According to rev-vdW-DF2, the reaction Ir(acac)(CO)2* → Ir(CO)2* + acac* on Ir(111) precovered with 15.5 Zn per nm² (1.61 nm² cell, acac: acetylacetonate) (remark: DFT didn't follow the whole path) has a length of the breaking Ir-O bond in the transition state of 2.22 Å, an abs(ν_imag) at the TS, rigid slab of 121 cm-1, a net charge on the adsorbate at the saddle point (Bader partitioning) of -1.16 e and a ZPVE correction to the forward barrier height of -0.12 eV.